Simulation summary

| Compound | Case | Functional | Remark | Total spin magnetic moment (q = 0) [μ_B] | Distance from the As atom to its nearest bonded neighbor, O, in the 0 charge state [angstrom] | net atomic charge on the As atom from IAO population analysis, charge state 0 [e] |
|---|---|---|---|---|---|---|
| a Si dangling bond (backed by two Si and one O) with As in place of the Si near the interface of HfO2/SiO2 on Si(001) | 0.5 Å into the Si from interface 4, the lower (001) face of Si against SiO2 | HSE06 | one site in one model | 0.00 | 1.791 | 0.39 |